tetragonal SrCo₂Sn₂ in I4/mmm
functional: PBEsol
volume per atom: 20.4 Å^3/atom

Ba2ScAsO6 in Fm-3m
functional: vdW-DF2
remark: doubtful
directional harmonic mean hole mass ⟨1/m_h*⟩⁻¹: 1.302 m_e

trigonal ordered Na₀.₅Li₀.₅VS₂ in P-3m1
functional: PET-OMAD-S (machine-learned potential)
incompressibility: 83 GPa

rhombohedral ordered In₀.₄Ga₀.₂Al₀.₄P in R3m
functional: r2SCAN
theoretical band-gap energy: 1.50 eV

SnGe in P-3m1, at 4 GPa
functional: optB88-vdW
electronic DOS in a window of about ±0.2 eV centered on the Fermi energy: 0.220 states/eV per atom
mean Fermi speed: 4.500 10⁵ m/s

RbLi2F3 in I4/mmm
functional: PET-MAD-S 1.6+D3(BJ) (machine-learned potential)
volume per atom: 11.9 Å^3/atom

HfZrNbTe6 in P3m1
functional: HSE12s+SOC
electronic DOS in a window of about ±0.2 eV centered on the Fermi energy: 0.362 states/eV per atom

monoclinic BaSbAsBi in Cm
functional: PBEsol
highest Γ-point phonon frequency of the simulation cell: 187.1 1/cm
mixing energy relative to BaAs₂Bi and BaSb₂Bi in the C2/m structure: 7.527 meV/atom

Sr2RhZn in R3m
functional: PBEsol
incompressibility: 26 GPa

hexagonal ordered In₀.₂₅Al₀.₇₅Te in P6₃mc
functional: PET-MAD-S 1.6+D3(BJ) (machine-learned potential)
volume per atom: 32.2 Å^3/atom

tetragonal ordered RhGa₀.₂₅Al₀.₇₅ in P4/mmm
functional: r2SCAN
formation energy from the elements: -1.06 eV atom⁻¹

ScPdP in F-43m
functional: PBEsol+DMFT
largest long-lived d-shell local moment in the paramagnetic state: 0.000 Bohr magnetons
largest instantaneous d-electron local moment: 0.794 Bohr magnetons